* amorphous indium zinc oxide with an atomic In:Zn ratio of 1:3, In atom (neighbours O at 2.06, 2.20, 2.20, 2.22 and 2.24 Å; nearest metal Zn at 3.39 Å; 5.4 Å from the defect) at an O vacancy (charge +1; the missing O was bonded to 1 In and 3 Zn; nearest metals In at 1.9 Å, Zn at 2.2 Å, Zn at 2.5 Å, Zn at 2.5 Å and In at 3.3 Å): HSE06 on r2SCAN geometries (remark: not checked against measurements; a learned potential made the glass; it may ionize in a larger cell; this method's Ga and In couplings were 30 to 70% too small in two measured radicals; the isotropic part lacks core polarization; this form is never the stable one in HSE06) isotropic hyperfine interaction with the indium-115 nucleus 91.0 MHz, principal value of A(¹¹⁵In) with the smallest magnitude 91.0 MHz, principal ¹¹⁵In hyperfine coupling constant of intermediate magnitude 91.0 MHz, ¹¹⁵In HFCC (largest-magnitude principal component) 92.0 MHz
* amorphous In2O3, In atom (neighbours O at 2.01, 2.07, 2.09, 2.13 and 2.61 Å; nearest metal In at 3.33 Å; 2.3 Å from the defect) at an O vacancy (charge +1; the missing O was bonded to 4 In; nearest metals In at 1.9 Å, In at 2.2 Å, In at 2.3 Å, In at 2.6 Å and In at 3.6 Å): DFT (r2SCAN) (remark: not checked against measurements; a learned potential made the glass; it may ionize in a larger cell; this method's Ga and In couplings were 30 to 70% too small in two measured radicals; the isotropic part lacks core polarization; this form is never the stable one in HSE06) isotropic hyperfine interaction with the indium-115 nucleus 142 MHz, principal value of A(¹¹⁵In) with the smallest magnitude 135 MHz, principal ¹¹⁵In hyperfine coupling constant of intermediate magnitude 137 MHz, ¹¹⁵In HFCC (largest-magnitude principal component) 154 MHz
* amorphous In-Ga-Zn oxide (In:Ga:Zn = 1:2:1), metal with the most spin at an O vacancy (charge +1): DFT (r2SCAN) (remark: not checked against measurements; a learned potential made the glass; this method's Ga and In couplings were 30 to 70% too small in two measured radicals; the isotropic part lacks core polarization; such forms are almost never the stable ones; some sites may ionize in a larger cell) isotropic ¹¹⁵In hyperfine coupling (mean over 8 sites where that is In) 4488 MHz, lowest ¹¹⁵In Fermi contact hyperfine coupling over 8 sites where the metal in question is In 1451 MHz, A_iso(¹¹⁵In) (max. of 8 sites where that metal is In) 6941 MHz, scatter (1σ) of the isotropic ¹¹⁵In hyperfine coupling (over 8 sites where that is In) 1778 MHz
* amorphous In-Zn oxide (In:Zn = 2:1), metal with the most spin at an O vacancy holding one H (charge 0; with one electron trapped on metals): HSE06 on r2SCAN geometries (remark: not checked against measurements; a learned potential made the glass; this method's Ga and In couplings were 30 to 70% too small in two measured radicals; the isotropic part lacks core polarization; such forms are almost never the stable ones; most sites may ionize in a larger cell; some sites aren't minima in HSE06) isotropic ¹¹⁵In hyperfine coupling (mean over 4 sites where that is In) 3255 MHz, lowest ¹¹⁵In Fermi contact hyperfine coupling over 4 sites where the metal in question is In 2239 MHz, A_iso(¹¹⁵In) (max. of 4 sites where that metal is In) 4685 MHz, scatter (1σ) of the isotropic ¹¹⁵In hyperfine coupling (over 4 sites where that is In) 1089 MHz
* a-InGaZnO₄ at a low density of 5.53 g/cm³, In atom (neighbours O at 2.06, 2.08, 2.12, 2.21, 2.34 and 2.44 Å; nearest metal Ga at 3.06 Å; 2.89 Å from the defect) at interstitial H (charge 0; as H on metal; nearest metals Zn at 1.8 Å, In at 2.4 Å, Zn at 2.5 Å, In at 2.9 Å and Ga at 3.2 Å): HSE06 on r2SCAN geometries (remark: a learned potential made the glass; this method's Ga and In couplings were 30 to 70% too small in two measured radicals; the isotropic part lacks core polarization; this form is never the stable one in HSE06) isotropic hyperfine interaction with the indium-115 nucleus -25.2 MHz, principal value of A(¹¹⁵In) with the smallest magnitude -24.5 MHz, principal ¹¹⁵In hyperfine coupling constant of intermediate magnitude -24.8 MHz, ¹¹⁵In HFCC (largest-magnitude principal component) -26.3 MHz
* amorphous indium zinc oxide with an atomic In:Zn ratio of 1:1, In atom (neighbours O at 2.04, 2.16, 2.31 and 2.41 Å; nearest metal Zn at 3.22 Å; 1.83 Å from the defect) with the most spin in its sphere at an O vacancy (charge +1; the missing O was bonded to 1 In and 3 Zn; nearest metals In at 1.8 Å, Zn at 1.9 Å, Zn at 2.2 Å, Zn at 2.6 Å and Zn at 3.3 Å): HSE06 on r2SCAN geometries (remark: not checked against measurements; a learned potential made the glass; it may ionize in a larger cell; this method's Ga and In couplings were 30 to 70% too small in two measured radicals; the isotropic part lacks core polarization; this form is never the stable one in HSE06) isotropic hyperfine interaction with the indium-115 nucleus 3951 MHz, principal value of A(¹¹⁵In) with the smallest magnitude 3869 MHz, principal ¹¹⁵In hyperfine coupling constant of intermediate magnitude 3872 MHz, ¹¹⁵In HFCC (largest-magnitude principal component) 4111 MHz
* amorphous In-Zn oxide (In:Zn = 1:2), In atom (neighbours O at 2.07, 2.12, 2.16, 2.27 and 2.30 Å; H at 2.06 Å; nearest metal Zn at 3.00 Å; 2.06 Å from the defect) at interstitial H (charge 0; as H on metal; nearest metals Zn at 1.7 Å, In at 2.1 Å, In at 2.5 Å, Zn at 2.9 Å and Zn at 3.0 Å): DFT (r2SCAN) (remark: a learned potential made the glass; the structure isn't a minimum in HSE06; this method's Ga and In couplings were 30 to 70% too small in two measured radicals; the isotropic part lacks core polarization; this form is never the stable one in HSE06) isotropic hyperfine interaction with the indium-115 nucleus -137 MHz, principal value of A(¹¹⁵In) with the smallest magnitude -120 MHz, principal ¹¹⁵In hyperfine coupling constant of intermediate magnitude -145 MHz, ¹¹⁵In HFCC (largest-magnitude principal component) -147 MHz
* amorphous multicomponent oxide with In, Ga and Zn cations in a mole ratio of 4:1:1, In atom (neighbours O at 2.03, 2.06, 2.10 and 2.14 Å; nearest metal Ga at 3.41 Å; 4.33 Å from the defect) at an O vacancy (charge +1; the missing O was bonded to 4 In; nearest metals In at 1.8 Å, In at 2.1 Å, In at 2.2 Å, In at 2.6 Å and In at 3.6 Å): HSE06 on r2SCAN geometries (remark: not checked against measurements; a learned potential made the glass; this method's Ga and In couplings were 30 to 70% too small in two measured radicals; the isotropic part lacks core polarization; this form is never the stable one in HSE06) isotropic hyperfine interaction with the indium-115 nucleus 70.2 MHz, principal value of A(¹¹⁵In) with the smallest magnitude 68.3 MHz, principal ¹¹⁵In hyperfine coupling constant of intermediate magnitude 68.3 MHz, ¹¹⁵In HFCC (largest-magnitude principal component) 74.0 MHz
* amorphous multicomponent oxide with In, Ga and Zn cations in a mole ratio of 2:1:2, In atom (neighbours O at 2.16, 2.18, 2.18, 2.18 and 2.22 Å; nearest metal Zn at 3.05 Å; 1.96 Å from the defect) with the most spin in its sphere at an O vacancy (charge +1; the missing O was bonded to 2 In and 1 Zn; nearest metals In at 2.0 Å, In at 2.1 Å, Zn at 2.3 Å, Zn at 2.9 Å and Ga at 3.6 Å): HSE06 on r2SCAN geometries (remark: not checked against measurements; a learned potential made the glass; it may ionize in a larger cell; this method's Ga and In couplings were 30 to 70% too small in two measured radicals; the isotropic part lacks core polarization; this form is never the stable one in HSE06) isotropic hyperfine interaction with the indium-115 nucleus 1999 MHz, principal value of A(¹¹⁵In) with the smallest magnitude 1944 MHz, principal ¹¹⁵In hyperfine coupling constant of intermediate magnitude 1946 MHz, ¹¹⁵In HFCC (largest-magnitude principal component) 2106 MHz
* amorphous multicomponent oxide with In, Ga and Zn cations in a mole ratio of 5:1:6, In atom (neighbours O at 2.10, 2.13, 2.15, 2.17 and 2.20 Å; nearest metal In at 3.09 Å; 4.79 Å from the defect) at an O vacancy (charge +1; the missing O was bonded to 1 In and 3 Zn; nearest metals In at 1.6 Å, Zn at 2.0 Å, Zn at 2.2 Å, Zn at 2.6 Å and Zn at 3.0 Å): DFT (r2SCAN) (remark: not checked against measurements; a learned potential made the glass; this method's Ga and In couplings were 30 to 70% too small in two measured radicals; the isotropic part lacks core polarization; this form is never the stable one in HSE06) isotropic hyperfine interaction with the indium-115 nucleus 51.4 MHz, principal value of A(¹¹⁵In) with the smallest magnitude 49.0 MHz, principal ¹¹⁵In hyperfine coupling constant of intermediate magnitude 49.6 MHz, ¹¹⁵In HFCC (largest-magnitude principal component) 55.5 MHz
* amorphous In-Ga-Zn oxide (In:Ga:Zn = 2:2:1), In atom (neighbours O at 2.07, 2.10, 2.13 and 2.13 Å; H at 2.27 Å; nearest metal In at 3.22 Å; 2.27 Å from the defect) at interstitial H (charge 0; as H on metal; nearest metals In at 2.3 Å, Ga at 2.3 Å, In at 2.4 Å, Ga at 2.4 Å and Ga at 2.9 Å): DFT (r2SCAN) (remark: a learned potential made the glass; this method's Ga and In couplings were 30 to 70% too small in two measured radicals; the isotropic part lacks core polarization; this form is never the stable one in HSE06) isotropic hyperfine interaction with the indium-115 nucleus -184 MHz, principal value of A(¹¹⁵In) with the smallest magnitude -172 MHz, principal ¹¹⁵In hyperfine coupling constant of intermediate magnitude -188 MHz, ¹¹⁵In HFCC (largest-magnitude principal component) -192 MHz
* amorphous multicomponent oxide with In, Ga and Zn cations in a mole ratio of 2:1:1, In atom (neighbours O at 2.04, 2.13, 2.22, 2.25 and 2.34 Å; nearest metal Zn at 3.11 Å; 4.52 Å from the defect) at an O vacancy (charge +1; the missing O was bonded to 2 In and 2 Zn; nearest metals Zn at 1.8 Å, Zn at 1.9 Å, In at 2.0 Å, In at 2.4 Å and Ga at 3.7 Å): DFT (r2SCAN) (remark: not checked against measurements; a learned potential made the glass; it may ionize in a larger cell; this method's Ga and In couplings were 30 to 70% too small in two measured radicals; the isotropic part lacks core polarization; this form is never the stable one in HSE06) isotropic hyperfine interaction with the indium-115 nucleus 331 MHz, principal value of A(¹¹⁵In) with the smallest magnitude 326 MHz, principal ¹¹⁵In hyperfine coupling constant of intermediate magnitude 326 MHz, ¹¹⁵In HFCC (largest-magnitude principal component) 342 MHz